First-principles data

[HSE] monoclinic HfO₂ [P2₁/c], Lu(Hf)–Fᵢ pair (remark: Lu_Hf–F_i(0) can rearrange into a lower defect; the host may rearrange around Lu_Hf–F_i(0); Lu_Hf–F_i can rearrange into a lower defect; F_i(+1) can rearrange into a lower defect; F_i can rearrange into a lower defect): binding energy (positive if they attract) (Lu_Hf(-1) + F_i(+1) → Lu_Hf–F_i(0)) = 0.80 eV